compound & case & functional & remark & result \\
\hline
interstitial H in the HfSiO₄/Si(001) interface region & 0.1 Å into the Si from interface 1, the upper (001) face of Si against HfSiO4, bonded to 1 O at charge +1, bonded to 1 Si at charge -1 & HISS & one site in one model; a metastable level in HSE06; its rebonding leaves an atom further out short of a bond; its depth differs with its charge; the same calculation in HSE06 missed its lab check & transition level above valence band of Si (0/-1) 0.46 eV \\
oxygen vacancy with N added, close to the interface between SiO₂ and Si(001) (model 3) & z = 0.4 Å into amorphous SiO₂, with z = 0 at interface 1 & TASK & one site in one model; the defect moves or rebonds away from this site; its rebonding leaves an atom further out short of a bond; the same calculation in HSE06 missed its lab check & transition level above valence band of Si (+1/0) 0.53 eV \\